{"compound": "Au4SnSiBi4", "space_group": "Pm", "system": "-0.75% biaxial strain parallel to (001)", "method": "HSE06", "electronic DOS in a window of about ±0.2 eV centered on the Fermi energy [states/eV per atom]": 0.301, "strain energy E_s [meV atom⁻¹]": 0.618, "mean in-plane stress (negative in compression) [GPa]": -0.513}
{"compound": "Zr3SSeTe4", "space_group": "P3m1", "system": "+2% biaxial strain parallel to (0001)", "method": "r2SCAN", "electronic DOS in a window of about ±0.2 eV centered on the Fermi energy [states/eV per atom]": 0.115}
{"compound": "In2Ga3N4Sb", "space_group": "R3m", "method": "HSE06", "electronic DOS in a window of about ±0.2 eV centered on the Fermi energy [states/eV per atom]": 0.094}
{"compound": "Li2IrSb", "space_group": "F-43m", "method": "HSEsol", "electronic DOS in a window of about ±0.2 eV centered on the Fermi energy [states/eV per atom]": 0.357, "average Fermi velocity [10⁵ m/s]": 8.761}
{"compound": "Mg3Y3CuSi2", "space_group": "P-62m", "method": "LDA", "electronic DOS in a window of about ±0.2 eV centered on the Fermi energy [states/eV per atom]": 0.320}
{"compound": "Zr5Mo2", "space_group": "I4/mmm", "method": "r2SCAN", "electronic DOS in a window of about ±0.2 eV centered on the Fermi energy [states/eV per atom]": 1.471}
{"compound": "TiTa3", "space_group": "P4/mmm", "method": "AM05+SOC", "electronic DOS in a window of about ±0.2 eV centered on the Fermi energy [states/eV per atom]": 1.653}
{"compound": "HfZr2Pd", "space_group": "P4/mmm", "method": "HISS", "electronic DOS in a window of about ±0.2 eV centered on the Fermi energy [states/eV per atom]": 0.816, "average Fermi velocity [10⁵ m/s]": 3.444}
{"compound": "LuWO4", "space_group": "Cmmm", "method": "TM", "electronic DOS in a window of about ±0.2 eV centered on the Fermi energy [states/eV per atom]": 0.446}
{"compound": "LaCu3B", "space_group": "Pm-3m", "system": "keeping the LaRh3B lattice", "method": "WC", "electronic DOS in a window of about ±0.2 eV centered on the Fermi energy [states/eV per atom]": 0.562}
{"compound": "Pt4Pb", "space_group": "I4/m", "method": "PBEsol", "electronic DOS in a window of about ±0.2 eV centered on the Fermi energy [states/eV per atom]": 0.814, "Voigt–Reuss–Hill shear modulus [GPa]": 14.37, "VRH-averaged elastic modulus E [GPa]": 42.16, "elastic tensor component C11 [GPa]": 240.7, "elastic tensor component C12 [GPa]": 197.8, "elastic tensor component C13 [GPa]": 193.8}
{"compound": "HfMoN2", "space_group": "Pnnm", "method": "AM05", "electronic DOS in a window of about ±0.2 eV centered on the Fermi energy [states/eV per atom]": 0.420}
{"compound": "MgSi2", "space_group": "R-3m", "method": "PBEsol", "electronic DOS in a window of about ±0.2 eV centered on the Fermi energy [states/eV per atom]": 0.269, "average Fermi velocity [10⁵ m/s]": 8.054, "intraband plasma frequency ω_p (isotropic average) [eV]": 5.200, "Drude ħω_p (ab-plane component) [eV]": 4.346, "intraband plasma frequency ω_p (E ∥ c) [eV]": 6.584, "⟨ρλ⟩ (orientational average) [10⁻¹⁶ Ω m²]": 15.88}
{"compound": "Y2Ir2Cu", "space_group": "Immm", "system": "-3% uniaxial strain along [010]", "method": "HLE17", "electronic DOS in a window of about ±0.2 eV centered on the Fermi energy [states/eV per atom]": 0.542}
{"compound": "TiIr2Ga", "space_group": "I4/mmm", "method": "PBEsol", "electronic DOS in a window of about ±0.2 eV centered on the Fermi energy [states/eV per atom]": 0.254, "average Fermi velocity [10⁵ m/s]": 7.375, "Voigt–Reuss–Hill shear modulus [GPa]": 113.1, "VRH-averaged elastic modulus E [GPa]": 295.7, "elastic tensor component C11 [GPa]": 366.2, "elastic tensor component C12 [GPa]": 204.7}
{"compound": "AuAg4In", "space_group": "P3m1", "method": "AM05", "remark": "doubtful", "electronic DOS in a window of about ±0.2 eV centered on the Fermi energy [states/eV per atom]": 0.263}
{"compound": "Cr3N", "space_group": "P-6m2", "method": "r2SCAN-L", "electronic DOS in a window of about ±0.2 eV centered on the Fermi energy [states/eV per atom]": 1.162, "average Fermi velocity [10⁵ m/s]": 1.853, "degree of spin polarisation around E_F [%]": -15.79, "largest local spin magnetic moment μ_spin [μB]": 0.632}
{"compound": "Zr4BN3", "space_group": "Pm-3m", "method": "LAK", "electronic DOS in a window of about ±0.2 eV centered on the Fermi energy [states/eV per atom]": 0.297}
{"compound": "D03 Fe3Al", "system": "+2% biaxial strain parallel to (001)", "method": "PBEsol", "electronic DOS in a window of about ±0.2 eV centered on the Fermi energy [states/eV per atom]": 0.911, "average Fermi velocity [10⁵ m/s]": 2.462, "degree of spin polarisation around E_F [%]": -37.13, "largest local spin magnetic moment μ_spin [μB]": 2.371, "strain energy E_s [meV atom⁻¹]": 3.803, "mean in-plane stress (negative in compression) [GPa]": 2.955, "lab value": "unstrained Fe3Al (D03, Fm-3m): ordered moment 1.46 μB (for Fe, 298 K, A site, neutron diffraction)"}
{"compound": "LaRuGe2", "space_group": "R-3m", "method": "r2SCAN", "electronic DOS in a window of about ±0.2 eV centered on the Fermi energy [states/eV per atom]": 0.614, "average Fermi velocity [10⁵ m/s]": 4.168, "⟨ρλ⟩ (orientational average) [10⁻¹⁶ Ω m²]": 13.66, "in-plane ρλ product [10⁻¹⁶ Ω m²]": 10.96, "bulk resistivity × MFP, c direction [10⁻¹⁶ Ω m²]": 26.92}
{"compound": "TiRh4", "space_group": "I4/mmm", "method": "LAK", "electronic DOS in a window of about ±0.2 eV centered on the Fermi energy [states/eV per atom]": 1.190}
{"compound": "RbNaIn2Si2", "space_group": "P4mm", "method": "optB86b-vdW", "electronic DOS in a window of about ±0.2 eV centered on the Fermi energy [states/eV per atom]": 0.187}
{"compound": "SrAuCuSi2", "space_group": "I-4m2", "system": "+0.8% axial strain in the [001] direction", "method": "HSE06", "electronic DOS in a window of about ±0.2 eV centered on the Fermi energy [states/eV per atom]": 0.261, "strain energy E_s [meV atom⁻¹]": 0.590, "uniaxial normal stress (compression negative) [GPa]": 0.982}
{"compound": "TiHf2NbC4", "space_group": "Pmm2", "method": "r2SCAN+SOC", "electronic DOS in a window of about ±0.2 eV centered on the Fermi energy [states/eV per atom]": 0.219}
{"compound": "TiGaSi", "space_group": "Cmcm", "system": "-0.8% uniaxial strain along [010]", "method": "r2SCAN+SOC", "electronic DOS in a window of about ±0.2 eV centered on the Fermi energy [states/eV per atom]": 0.480, "strain energy E_s [meV atom⁻¹]": 0.485, "uniaxial normal stress (compression negative) [GPa]": -1.278}
{"compound": "ZrCu2Sn", "space_group": "P6_3/mmc", "method": "PBEsol", "electronic DOS in a window of about ±0.2 eV centered on the Fermi energy [states/eV per atom]": 0.256, "Voigt–Reuss–Hill shear modulus [GPa]": 53.35, "VRH-averaged elastic modulus E [GPa]": 141.1, "elastic tensor component C11 [GPa]": 209.8, "elastic tensor component C12 [GPa]": 132.2, "elastic tensor component C13 [GPa]": 81.48}
{"compound": "Sn3Se4Te2", "space_group": "P3m1", "system": "at 3 GPa", "method": "LDA", "remark": "doubtful: it relaxed to a cell whose proportions differ from the given one's by over 8%", "electronic DOS in a window of about ±0.2 eV centered on the Fermi energy [states/eV per atom]": 0.423}
{"compound": "Ta2Pd", "space_group": "P4/nmm", "system": "P = 2 GPa", "method": "r2SCAN", "electronic DOS in a window of about ±0.2 eV centered on the Fermi energy [states/eV per atom]": 0.776}
{"compound": "ThCr2Si2-type SrCo2Si2", "space_group": "I4/mmm", "system": "+1% biaxial strain parallel to (001)", "method": "r2SCAN", "electronic DOS in a window of about ±0.2 eV centered on the Fermi energy [states/eV per atom]": 0.401, "strain energy E_s [meV atom⁻¹]": 2.275, "mean in-plane stress (negative in compression) [GPa]": 2.090}
{"compound": "FeRuRhGe", "space_group": "F-43m", "method": "vdW-DF2", "electronic DOS in a window of about ±0.2 eV centered on the Fermi energy [states/eV per atom]": 0.918, "average Fermi velocity [10⁵ m/s]": 1.910, "degree of spin polarisation around E_F [%]": -70.81, "largest local spin magnetic moment μ_spin [μB]": 3.013}
{"compound": "Hf2CO", "space_group": "P4/mmm", "method": "HSE06", "electronic DOS in a window of about ±0.2 eV centered on the Fermi energy [states/eV per atom]": 0.291, "average Fermi velocity [10⁵ m/s]": 9.110, "Voigt–Reuss–Hill shear modulus [GPa]": 152.0, "VRH-averaged elastic modulus E [GPa]": 379.1, "elastic tensor component C11 [GPa]": 429.2, "elastic tensor component C12 [GPa]": 216.5}
{"compound": "Na2Pd3", "space_group": "Immm", "method": "HISS", "electronic DOS in a window of about ±0.2 eV centered on the Fermi energy [states/eV per atom]": 0.306}